DFT results

[r2SCAN+rVV10] BaAgScTe₂Se (Cmcm): electron effective mass me* along the a direction = 0.35 mₑ, effective electron mass in the b direction = 1.0 mₑ, electron effective mass along the c axis = 1.3 mₑ
[DFT (r2SCAN)] ordered Cd₀.₅Zn₀.₅O (Pna2₁): effective electron mass in the b direction = 0.12 mₑ, electron effective mass me* along the a direction = 0.12 mₑ, electron effective mass along the c axis = 0.14 mₑ
[r2SCAN+rVV10] NaSCN·2H2O (P-1): electron effective mass along an axis tilted 10 degrees from [101] = 1.1 mₑ, me* (25° from [100]) = 2.8 mₑ, me* at 14° from the (010) plane normal = 4.3 mₑ
[r2SCAN+rVV10] aluminum monotelluride (P3̄m1): ab-plane effective electron mass = 0.53 mₑ, electron effective mass along the c axis = 0.28 mₑ
[r2SCAN+rVV10] NaAcCl4 (I41/amd): ab-plane effective electron mass = 0.90 mₑ, electron effective mass along the c axis = 1.3 mₑ
[r2SCAN+rVV10] BaZnOTe (P6₃mc): ab-plane effective electron mass = 0.14 mₑ, electron effective mass along the c axis = 0.97 mₑ
[DFT (r2SCAN)] K2Na3AuO4 (C2/m): electron effective mass along an axis tilted 10 degrees from [101] = 0.48 mₑ, effective electron mass in the b direction = 0.49 mₑ, electron effective mass along an axis tilted 9 degrees from [101̄] = 0.87 mₑ
[DFT (r2SCAN)] KCd₂RhF₈ (P2/m): electron effective mass along an axis tilted 3 degrees from [101̄] = 0.90 mₑ, electron effective mass along an axis tilted 6 degrees from [101] = 2.8 mₑ, effective electron mass in the b direction = 3.8 mₑ